Computed values

With TM, we obtain for an Au atom occupying a Ru lattice site (AuRu) in RuCrTa2 (Fm-3m) (site fraction 1/8) a density of states within about 0.4 eV of the Fermi level of 0.469 states/eV per atom.
With AM05, we obtain for a (001)-oriented AgMo6 surface (Fmmm) (film thickness 15.8 Å) a density of states within about 0.2 eV of the Fermi level of 0.747 states/eV per atom.
Calculations on a (100)-oriented Sn3ScMg2 surface (Cmmm) (film thickness 9.0 Å) with r2SCAN yield a mean distance to the nearest neighbour of 3.079 Å, a distance between the film's outermost nuclei of 7.014 Å and a shortest distance between two atoms of 2.924 Å.
Calculations on a neutral H interstitial (H(i)) in In9Sc2Ca (P4/mmm) (24-site supercell) with LDA yield a density of states within about 0.4 eV of the Fermi level of 0.464 states/eV per atom.
Calculations on a (101)-oriented slab of Al6Ta (≈8-Å-thick layer, film plane {771} in the underlying cubic frame, outermost Al exchanged for In) with HSEsol yield a work function of 4.31 eV.
With HSE12s, we obtain for a neutral Cu interstitial in CuSO4 (Pnma) (48-atom cell) (remark: not the ground state; doubtful) a calculated widest gap near the Fermi level of 2.374 eV.
With HSE12, we obtain for SmOF (Pnma) a magnetic moment of 1.67 μB per atom.
With optB86b-vdW, we obtain for a (001)-oriented CdNaAs surface (Pnma) (film thickness 16.0 Å) a work function of 3.44 eV.
Calculations on the (11-20) surface of MnHgTe2 (R-3m) (3.8 Å film) with HSEsol (remark: doubtful: this k-mesh is coarse for a metal) yield an electron affinity of 4.08 eV.
With PBEsol, we obtain for a neutral Zn vacancy in TiNiZnIn (F-43m) (32-atom cell, from the pure elements) a formation energy of -0.26 eV.
Calculations on the (110) surface of InGa2Sb3 (Cmc21) (4.3 Å film) with PBEsol yield a surface energy of 0.41 J/m².
With r2SCAN, we obtain for a Rh atom occupying an Ir lattice site (Rh(Ir)) (site 2 of 3) in Ir5V3 (Amm2) (site fraction 1/20) a lattice constant a of 4.329 Å, a lattice constant b of 5.430 Å, a lattice constant c of 9.328 Å, a mean distance from the doped site to its 12 nearest neighbours of 2.692 Å and a change in volume per atom of -0.115 %.